Simulation summary

| Formula | Space group | Theory | Mean atomic volume [Å3/atom] |
|---|---|---|---|
| InGeSbTe3 | P3m1 | vdW-DF3-opt1 | 29.7 |